Computed values

* SiO2(101) (α-cristobalite, 4.9 single silanols/nm²), band of the antisymmetric Si-C stretch of CH3 bonded to Si (mixed with the motion of the slab's own bonds; rock of CH3 bonded to Si; 2 modes per cell) at the reacting site before the step O-SiMe3* + MoO2Cl2 → O-MoO2Cl* + SiMe3Cl (earlier: SiMe3(NMe2) binds at O-H and loses NMe2 as HNMe2), 1.6 nm² cell: PBEsol (remark: not checked against measurements; less sure, as it couples to atoms that were held) out-of-plane IR intensity per cell 0.1 km/mol